Computed values

Q: What does rev-vdW-DF2 give for the BOC(CH<sub>3</sub>)(CHC(CH<sub>3</sub>)(O)) adsorbate on Ni(111) (remark: this method missed its lab check; some starts fell apart, so it may be short-lived)?
A: The energy of formation from BH<sub>3</sub>(g), H<sub>2</sub>O(g), CH<sub>4</sub>(g) and H<sub>2</sub>(g) is 2.54 eV.

Task: estimate the RPBE//rev-vdW-DF2 result for the CH<sub>2</sub>CH(CH)O adsorbate on Rh(211) (remark: the same calculation in rev-vdW-DF2 missed its lab check).
Answer: formation energy relative to CH<sub>4</sub>(g), H<sub>2</sub>O(g) and H<sub>2</sub>(g) 4.76 eV

Q: What does HSE06 (relaxed in HSE06) give for one N atom replacing one O atom in amorphous In-Ga oxide (In:Ga atomic ratio 1:2) (O site, d(Ga–O) = 1.87, 1.88, 2.04 Å in the defect-free cell, E<sub>F</sub> = E<sub>CBM</sub>, chemical potentials from ½N<sub>2</sub> and ½O<sub>2</sub>) (remark: a learned potential made the glass; not checked against measurements, and a related check on crystals missed; one site in one model)?
A: The ΔE<sub>f</sub> (charge +1) is 5.19 eV, the ΔE<sub>f</sub> (charge 0) is 4.36 eV and the ΔE<sub>f</sub> (charge -1) is 3.48 eV.

Task: estimate the optB88-vdW//rev-vdW-DF2 result for MoCp2 adsorbed on Mo/N-terminated β-Mo2N(001) (remark: the same calculation in rev-vdW-DF2 missed its lab check).
Answer: ΔE<sub>f</sub> (vs. Mo(s), CH<sub>4</sub>(g), H<sub>2</sub>(g)) 8.92 eV

Q: What does HSE06 (relaxed in HSE06) give for F_i in a melt-quenched a-InGaZnO<sub>4</sub> model, dT/dt = -270 K/ps during the quench (site where it relaxes to a fluoride ion in the -1 charge state, F coordinated to Ga (1.98 Å) and In (2.18 Å), Fermi level at the CBM, relative to ½F<sub>2</sub>) (remark: a learned potential made the glass; not checked against measurements; one site in one model)?
A: The ΔE<sub>f</sub> (charge -1) is -3.34 eV.

Q: What does DD-PBE0 give for an interstitial O<sub>2</sub> molecule in amorphous In-Ga-Zn oxide (In:Ga:Zn = 4:1:1) (at a site next to a void, relaxing in charge state 0 to triplet O<sub>2</sub> with one O–In bond of 2.49 Å and the other O not bonded to any metal, Fermi level at the CBM, relative to O<sub>2</sub> gas) (remark: a learned potential made the glass; not checked against measurements, and a related check on crystals missed; without dispersion; one site in one model; includes a lasting rearrangement of the glass)?
A: The ΔE<sub>f</sub> (charge -1) is 0.52 eV.

Task: estimate the RPBE//rev-vdW-DF2 result for SiF<sub>2</sub>I adsorbate on Mo<sub>3</sub>Si(110), Si-terminated (remark: the same calculation in rev-vdW-DF2 missed its lab check).
Answer: energy of formation from HF(g), SiH<sub>4</sub>(g), HI(g) and H<sub>2</sub>(g) -3.59 eV

Q: What does hybrid DFT (HSE06) give for interstitial O near the a-HfO<sub>2</sub>/a-InGaZn<sub>4</sub>O<sub>7</sub> interface (1.2 Å into a-HfO<sub>2</sub> from interface 1, q = +2: 2 O neighbors, q = -2: 2 Hf + 1 Zn neighbors, E<sub>F</sub> = E<sub>VBM</sub>(a-InGaZn<sub>4</sub>O<sub>7</sub>), O<sub>2</sub> molecule reference) (remark: one site in one model; its depth differs with its charge; not checked against measurements)?
A: The ΔE<sub>f</sub>, charge state +2 is -1.56 eV.